orthorhombic yttrium bismuth nickel oxide (YBiNi$_{2}$O$_{7}$) (Imma, orthorhombic) was studied in r²SCAN+U, where its volume equals 11.1 Å³/atom.